* metathesis reaction ReF₆ + AlH(CH₃)₂ → ReHF₅ + Al(CH₃)₂F in the gas phase: ωB97M-V//ωB97X-D3(BJ) (remark: not checked against measurements; strong spin-orbit coupling is left out) reaction enthalpy at 298 K -113.1 kJ/mol, Gibbs energy of reaction at 100 °C and 1 bar -122.7 kJ/mol, Gibbs energy of reaction at 200 °C and 1 bar -125.2 kJ/mol, Gibbs energy of reaction at 300 °C and 1 bar -127.7 kJ/mol, Gibbs energy of reaction at 400 °C and 1 bar -130.1 kJ/mol
* gas-phase protolysis Rh(C2H4)2(acac) + HBr → Rh(C2H4)2Br + Hacac, Hacac: acetylacetone (enol), acac: acetylacetonate: r2SCAN-D4//ωB97X-D3(BJ) (remark: the same calculation in ωB97M-V missed its lab check on transition metals' reaction enthalpies) reaction enthalpy at 298 K 42.5 kJ/mol
* the gas-phase ligand exchange SiH3N(CH3)2 + BBr3 → SiH2BrN(CH3)2 + BHBr2: PBE0-D3(BJ)//ωB97X-D3(BJ) (remark: not checked against measurements) reaction enthalpy at 298 K -47.1 kJ/mol
* gas-phase oxidative addition Ir(MeCp) + Cl2 → Ir(MeCp)Cl2: ωB97M-V//ωB97X-D3(BJ) (remark: this method missed its lab check on transition metals' reaction enthalpies; strong spin-orbit coupling is left out) reaction enthalpy at 298 K -582.1 kJ/mol, Gibbs energy of reaction at 100 °C and 1 bar -518.0 kJ/mol, Gibbs energy of reaction at 200 °C and 1 bar -500.3 kJ/mol, Gibbs energy of reaction at 300 °C and 1 bar -482.6 kJ/mol, Gibbs energy of reaction at 400 °C and 1 bar -465.0 kJ/mol
* gas-phase abstraction Ir(EtCp)(CO)2 + OH → Ir(cyclo[C(CHCH₃)CHCHCHCH])(CO)₂ + H₂O: PW6B95-D3(BJ)//ωB97X-D3(BJ) (remark: the same calculation in ωB97M-V missed its lab check on transition metals' reaction enthalpies) reaction enthalpy at 298 K -126.5 kJ/mol
* insertion AlH(CH₃)₂(g) + SiHCl(g) → AlH(SiHClCH₃)(CH₃)(g): r2SCAN-D4//ωB97X-D3(BJ) (remark: an atom bridges the metal and another atom in the product) reaction enthalpy at 298 K -209.0 kJ/mol
* gas-phase conversion of GeCl₃NH₂ to GeCl₂(NH₂)₂ via protonolysis by NH₃ with release of HCl: ωB97M-V//ωB97X-D3(BJ) reaction enthalpy at 298 K 37.1 kJ/mol, Gibbs energy of reaction at 100 °C and 1 bar 39.7 kJ/mol, Gibbs energy of reaction at 200 °C and 1 bar 39.9 kJ/mol, Gibbs energy of reaction at 300 °C and 1 bar 40.0 kJ/mol, Gibbs energy of reaction at 400 °C and 1 bar 39.8 kJ/mol
* gas-phase protolysis Pt(CH3)2(cod) + CH3CH(CH3)OH → Pt(CH3CH(CH3)O)(CH3)(cod) + CH4, cod: 1,5-cyclooctadiene: PBE0-D3(BJ)//ωB97X-D3(BJ) (remark: the same calculation in ωB97M-V missed its lab check on transition metals' reaction enthalpies) reaction enthalpy at 298 K -27.0 kJ/mol
* gas-phase conversion of TiClI₃ to TiCl₂I₂ via protonolysis by HCl with release of HI: CCSD(T)//ωB97X-D3(BJ) (remark: the same calculation in ωB97M-V missed its lab check on transition metals' reaction enthalpies) reaction enthalpy at 298 K -2.4 kJ/mol
* the gas-phase oxidative addition Ir(EtCp)(CO) + CH3CH2I → Ir(C2H5)(EtCp)I(CO): PW6B95-D3(BJ)//ωB97X-D3(BJ) (remark: the same calculation in ωB97M-V missed its lab check on transition metals' reaction enthalpies; strong spin-orbit coupling is left out) reaction enthalpy at 298 K -266.8 kJ/mol
* the gas-phase ligand exchange RuH2(O)F2 + AlH3 → RuH3(O)F + AlH2F: PW6B95-D3(BJ)//ωB97X-D3(BJ) (remark: not checked against measurements; a species has a lower, rearranged form) reaction enthalpy at 298 K -216.9 kJ/mol
* gas-phase oxidative addition of CH₃CH₂I to Rh(CH₂CHCH₂)(CO)₂ to form Rh(CH₂CHCH₂)(C₂H₅)I(CO)₂: PBE0-D3(BJ)//ωB97X-D3(BJ) (remark: the same calculation in ωB97M-V missed its lab check on transition metals' reaction enthalpies; the path may end in a higher isomer of the product) reaction enthalpy at 298 K -35.5 kJ/mol
* gas-phase conversion of BBr₂Cl to BBrCl₂ via protonolysis by HCl with release of HBr: PW6B95-D3(BJ)//ωB97X-D3(BJ) reaction enthalpy at 298 K -11.4 kJ/mol
* gas-phase oxidative addition Ir(MeCp) + GeH4 → IrH(GeH3)(MeCp): CCSD(T)//ωB97X-D3(BJ) (remark: the same calculation in ωB97M-V missed its lab check on transition metals' reaction enthalpies; strong spin-orbit coupling is left out) reaction enthalpy at 298 K -323.7 kJ/mol
* gas-phase protolysis NiCp(NO) + CH₃OH → Ni(CH₃O)(NO) + CpH: PW6B95-D3(BJ)//ωB97X-D3(BJ) (remark: the same calculation in ωB97M-V missed its lab check on transition metals' reaction enthalpies; spin-contaminated) reaction enthalpy at 298 K 122.6 kJ/mol
* gas-phase silylation MoH2Cp2 + Si2Cl6 → MoH(SiCl3)Cp2 + SiHCl3: PW6B95-D3(BJ)//ωB97X-D3(BJ) (remark: not checked against measurements) reaction enthalpy at 298 K -94.7 kJ/mol